DFT results

When the 193Ir Mössbauer spectrum of MgTaRhIr in F-43m is calculated with DFT-r2SCAN, the Ir Mössbauer isomer shift with respect to iridium metal is 1.23 mm/s and the Mössbauer quadrupole splitting of iridium is 0.00 mm/s.
When the 193Ir Mössbauer spectrum of Co4Rh3Ir2 in C2/m is calculated with DFT-r2SCAN, the Ir Mössbauer isomer shift with respect to iridium metal is 0.73 mm/s.
We ran DFT-r2SCAN on the 193Ir Mössbauer spectrum of IrBaO$_{5}$ in P$\bar{1}$ and found that its Ir Mössbauer isomer shift with respect to iridium metal is 2.43 mm/s.
When the 193Ir Mössbauer spectrum of IrLaCa$_{2}$O$_{6}$ in P2$_{1}$/c is calculated with DFT-r2SCAN, the Ir Mössbauer isomer shift with respect to iridium metal is -0.11 mm/s.
We ran DFT-r2SCAN on the 193Ir Mössbauer spectrum of PdIrNb in Cmcm and found that its Ir Mössbauer isomer shift with respect to iridium metal is 1.02 mm/s.
When the 193Ir Mössbauer spectrum of RhIrPt in P3m1 is calculated with DFT-r2SCAN, the Ir Mössbauer isomer shift with respect to iridium metal is 0.11 mm/s.
When the 193Ir Mössbauer spectrum of V$_{2}$IrS$_{4}$ in C2/m is calculated with DFT-r2SCAN, the Ir Mössbauer isomer shift with respect to iridium metal is -1.20 mm/s.
We ran DFT-r2SCAN on the 193Ir Mössbauer spectrum of Al$_{7}$IrY$_{2}$Ge$_{4}$ in P$\bar{4}$2$_{1}$m and found that its Ir Mössbauer isomer shift with respect to iridium metal is 1.17 mm/s.
When the 193Ir Mössbauer spectrum of IrRhO$_{4}$ in Cmmm is calculated with DFT-r2SCAN, the Ir Mössbauer isomer shift with respect to iridium metal is -0.42 mm/s.
We ran DFT-r2SCAN on the 193Ir Mössbauer spectrum of Ir$_{6}$Y$_{2}$B in Fm$\bar{3}$m and found that its Ir Mössbauer isomer shift with respect to iridium metal is 0.24 mm/s.
When the 193Ir Mössbauer spectrum of AlGaIr$_{2}$Fe$_{2}$Hf$_{2}$ in P$\bar{4}$m2 is calculated with DFT-r2SCAN, the Ir Mössbauer isomer shift with respect to iridium metal is 0.64 mm/s.
When the 193Ir Mössbauer spectrum of IrCe$_{7}$Br$_{12}$ in R$\bar{3}$ is calculated with DFT-r2SCAN, the Ir Mössbauer isomer shift with respect to iridium metal is 3.70 mm/s.
We ran r2SCAN+rVV10 on the 193Ir Mössbauer spectrum of IrSrRbCl$_{6}$ in P312 and found that its Ir Mössbauer isomer shift with respect to iridium metal is -2.10 mm/s.
When the 193Ir Mössbauer spectrum of IrCuIn2 in Amm2 is calculated with DFT-r2SCAN, the Ir Mössbauer isomer shift with respect to iridium metal is -0.95 mm/s.
When the 193Ir Mössbauer spectrum of InIrRuHf in F$\bar{4}$3m is calculated with DFT-r2SCAN, the Ir Mössbauer isomer shift with respect to iridium metal is -0.31 mm/s and the Mössbauer quadrupole splitting of iridium is 0.00 mm/s.
When the 193Ir Mössbauer spectrum of Mg2RuIrSn4 in Amm2 is calculated with DFT-r2SCAN, the Ir Mössbauer isomer shift with respect to iridium metal is -0.22 mm/s.
We ran DFT-r2SCAN on the 193Ir Mössbauer spectrum of Fe3NiIr2 in Cmmm and found that its Ir Mössbauer isomer shift with respect to iridium metal is 0.73 mm/s.
We ran DFT-r2SCAN on the 193Ir Mössbauer spectrum of Sr2Rh3Ir2B4 in Fmmm and found that its Ir Mössbauer isomer shift with respect to iridium metal is 0.94 mm/s.
We ran r2SCAN+rVV10 on the 193Ir Mössbauer spectrum of Nb$_{3}$IrS$_{8}$ in C2/m and found that its Ir Mössbauer isomer shift with respect to iridium metal is -1.24 mm/s.
We ran DFT-r2SCAN on the 193Ir Mössbauer spectrum of HgIrAc$_{2}$ in R$\bar{3}$m and found that its Ir Mössbauer isomer shift with respect to iridium metal is 3.15 mm/s.
We ran DFT-r2SCAN on the 193Ir Mössbauer spectrum of Ir$_{2}$La$_{2}$Ge$_{2}$C in C2/m and found that its Ir Mössbauer isomer shift with respect to iridium metal is 0.39 mm/s.
We ran DFT-r2SCAN on the 193Ir Mössbauer spectrum of Al$_{3}$Ir$_{2}$NiZr$_{2}$Hf in Amm2 and found that its Ir Mössbauer isomer shift with respect to iridium metal is 1.92 mm/s.
We ran DFT-r2SCAN on the 193Ir Mössbauer spectrum of IrNi$_{7}$Fe$_{4}$ in P$\bar{1}$ and found that its Ir Mössbauer isomer shift with respect to iridium metal is 0.99 mm/s.
When the 193Ir Mössbauer spectrum of Sn$_{2}$Ir$_{2}$Sr in I4/mmm is calculated with DFT-r2SCAN, the Ir Mössbauer isomer shift with respect to iridium metal is 0.91 mm/s.
When the 193Ir Mössbauer spectrum of GaCuPtIr in F$\bar{4}$3m is calculated with DFT-r2SCAN, the Ir Mössbauer isomer shift with respect to iridium metal is -1.38 mm/s and the Mössbauer quadrupole splitting of iridium is 0.00 mm/s.
We ran DFT-r2SCAN on the 193Ir Mössbauer spectrum of Fe2RhIr in P4/mmm and found that its Ir Mössbauer isomer shift with respect to iridium metal is 0.27 mm/s.
When the 193Ir Mössbauer spectrum of Ir$_{2}$RuHf in P4/mmm is calculated with DFT-r2SCAN, the Ir Mössbauer isomer shift with respect to iridium metal is 0.88 mm/s.
We ran DFT-r2SCAN on the 193Ir Mössbauer spectrum of ZnIr$_{2}$Zr$_{3}$ in Pmma and found that its Ir Mössbauer isomer shift with respect to iridium metal is 1.43 mm/s.
When the 193Ir Mössbauer spectrum of IrNb$_{14}$Ti in Cmmm is calculated with DFT-r2SCAN, the Ir Mössbauer isomer shift with respect to iridium metal is 1.56 mm/s.
When the 193Ir Mössbauer spectrum of Pt$_{5}$IrSc$_{4}$ in C2/m is calculated with DFT-r2SCAN, the Ir Mössbauer isomer shift with respect to iridium metal is 0.57 mm/s.
We ran DFT-r2SCAN on the 193Ir Mössbauer spectrum of IrRbCsF$_{6}$ in P312 and found that its Ir Mössbauer isomer shift with respect to iridium metal is -1.69 mm/s.
We ran r2SCAN+rVV10 on the 193Ir Mössbauer spectrum of AlIrCaSr in R3m and found that its Ir Mössbauer isomer shift with respect to iridium metal is 1.74 mm/s.